Calculated properties

Crystal & Symmetry & Case & Functional & Result \\
\hline
Sc2Mn2Ga2C & C2/m, monoclinic & - & PBEsol+DMFT & largest screened d-shell local moment in the paramagnetic phase 0.600 μB; maximum equal-time d-shell moment 2.082 μB; ratio of the quasiparticle effective mass to the band mass 1.537 \\
Mg2LaZn3 & P6/mmm, hexagonal & copper replacing magnesium, 1 in 12 & vdW-DF2 & substitution energy E_sub -0.09 eV \\